First-principles data

| crystal | space group | functional | result |
|---|---|---|---|
| CaFeTi(PO4)3 | R3c | r²SCAN+U | elastic constant (C11) 222 GPa; elastic constant (C12) 97.6 GPa; elastic constant (C13) 91.8 GPa; elastic constant (C33) 209 GPa; elastic constant (C44) 57.5 GPa; elastic constant (C14) -3.9 GPa |
| NbIrB3 | Cmcm | r2SCAN meta-GGA | elastic constant (C44) 167 GPa; elastic constant (C55) 160 GPa; elastic constant (C66) 162 GPa |
| silver(I) disulfate | P-1 | r2SCAN meta-GGA | elastic constant (C11) 66.9 GPa; elastic constant (C12) 44.1 GPa; elastic constant (C13) 35.4 GPa; elastic constant (C22) 70.5 GPa; elastic constant (C23) 33.6 GPa; elastic constant (C33) 59.2 GPa |
| CaLa2Zn6 | P6/mmm | r2SCAN meta-GGA | elastic constant (C11) 110 GPa; elastic constant (C12) 41.5 GPa; elastic constant (C13) 37.9 GPa; elastic constant (C33) 56.3 GPa; elastic constant (C44) 19.9 GPa |
| orthorhombic perovskite barium cerium oxide | Pnma | r2SCAN meta-GGA | elastic constant (C44) 51.0 GPa; elastic constant (C55) 51.2 GPa; elastic constant (C66) 51.0 GPa |
| Zr3Zn2Ga | Cmmm | r2SCAN meta-GGA | elastic constant (C44) 83.9 GPa; elastic constant (C55) 85.4 GPa; elastic constant (C66) 4.1 GPa |
| Ti2Fe2RhIrAl2 | P-4m2 | r2SCAN meta-GGA | elastic constant (C11) 408 GPa; elastic constant (C12) 125 GPa; elastic constant (C13) 130 GPa; elastic constant (C33) 404 GPa; elastic constant (C44) 141 GPa; elastic constant (C66) 137 GPa |
| AgInF4 | P21/c | r2SCAN meta-GGA | elastic constant (C11) 64.3 GPa; elastic constant (C12) 47.6 GPa; elastic constant (C13) 40.8 GPa; elastic constant (C22) 79.5 GPa; elastic constant (C23) 54.5 GPa; elastic constant (C33) 88.0 GPa |
| W4Mn | I4/m | r2SCAN meta-GGA | elastic constant (C11) 402 GPa; elastic constant (C12) 164 GPa; elastic constant (C13) 182 GPa; elastic constant (C33) 395 GPa; elastic constant (C44) 118 GPa; elastic constant (C66) 106 GPa |
| MgZr2Ga2 | P4/mbm | r2SCAN meta-GGA | elastic constant (C11) 177 GPa; elastic constant (C12) 47.4 GPa; elastic constant (C13) 88.5 GPa; elastic constant (C33) 141 GPa; elastic constant (C44) 108 GPa; elastic constant (C66) 92.2 GPa |
| LuNi4Sn | F-43m | r2SCAN meta-GGA | elastic constant (C11) 220 GPa; elastic constant (C12) 128 GPa; elastic constant (C44) 69.6 GPa |
| H-lanthanum orthoborate | P21/m | r2SCAN meta-GGA | elastic constant (C46) 9.1 GPa |
| Ba8RhPdPt2 | Cmmm | r2SCAN meta-GGA | elastic constant (C44) 11.0 GPa; elastic constant (C55) 10.4 GPa; elastic constant (C66) 8.8 GPa |
| Sc4FeSb | C2/c | r2SCAN meta-GGA | elastic constant (C11) 126 GPa; elastic constant (C12) 22.9 GPa; elastic constant (C13) 39.5 GPa; elastic constant (C22) 118 GPa; elastic constant (C23) 49.4 GPa; elastic constant (C33) 113 GPa |
| RbLiCrO4 | P31c | r2SCAN meta-GGA | elastic constant (C11) 44.7 GPa; elastic constant (C12) 24.7 GPa; elastic constant (C13) 22.6 GPa; elastic constant (C33) 68.1 GPa; elastic constant (C44) 20.9 GPa; elastic constant (C15) 3.6 GPa |
| ZnRhF7 | Imma | r2SCAN meta-GGA | elastic constant (C44) 15.4 GPa; elastic constant (C55) 15.3 GPa; elastic constant (C66) 24.7 GPa |
| InGa2Sb3 | Cc | r²SCAN+rVV10 | elastic constant (C44) 26.7 GPa; elastic constant (C55) 26.3 GPa; elastic constant (C66) 32.4 GPa; elastic constant (C15) 8.5 GPa; elastic constant (C25) -8.2 GPa; elastic constant (C35) 0.1 GPa |
| NiAsO3 | P1 | r²SCAN+U | elastic constant (C24) 2.6 GPa; elastic constant (C25) 19.1 GPa; elastic constant (C26) -21.6 GPa; elastic constant (C34) -0.3 GPa; elastic constant (C35) 31.7 GPa; elastic constant (C36) -9.8 GPa |
| Cr3Rh5 | Cmmm | r2SCAN meta-GGA | elastic constant (C11) 320 GPa; elastic constant (C12) 162 GPa; elastic constant (C13) 155 GPa; elastic constant (C22) 319 GPa; elastic constant (C23) 139 GPa; elastic constant (C33) 319 GPa |
| Lu4PdGa12 | Im-3m | r2SCAN meta-GGA | elastic constant (C11) 164 GPa; elastic constant (C12) 53.6 GPa; elastic constant (C44) 59.4 GPa |
| Ca2Au3Zn | Cm | r2SCAN meta-GGA | elastic constant (C44) 23.7 GPa; elastic constant (C55) 26.6 GPa; elastic constant (C66) 23.5 GPa; elastic constant (C15) 6.8 GPa; elastic constant (C25) 19.0 GPa; elastic constant (C35) 6.8 GPa |
| C3H3KO3 | P21/c | r²SCAN+rVV10 | elastic constant (C11) 22.9 GPa; elastic constant (C12) 19.5 GPa; elastic constant (C13) 10.9 GPa; elastic constant (C22) 41.1 GPa; elastic constant (C23) 10.6 GPa; elastic constant (C33) 27.5 GPa |
| RuGa2 | Fddd | r2SCAN meta-GGA | elastic constant (C44) 73.6 GPa; elastic constant (C55) 123 GPa; elastic constant (C66) 93.9 GPa |
| MgTi11O20 | Cm | r²SCAN+U | elastic constant (C11) 298 GPa; elastic constant (C12) 124 GPa; elastic constant (C13) 142 GPa; elastic constant (C22) 283 GPa; elastic constant (C23) 95.7 GPa; elastic constant (C33) 277 GPa |